Simulation summary

compound & system & theory & remark & built-in voltage (top electron barrier minus bottom, at zero displacement field) [V] \\
\hline
zero-bias MIM junction of FE Hf$_{0.5}$Zr$_{0.5}$O$_{2}$(001) (Pca2_1) with W(110) on both sides & 8 cation planes thick, ordered alloy, bcc W strained to fit the film, abrupt single-domain model, polarization counted from cubic fluorite, with 1/6 O removed for each outermost cation at its top interface & LDA on r2SCAN+rVV10 geometries & not checked against measurements; such voltages were far off in lab checks, mostly with the wrong sign & -0.08 \\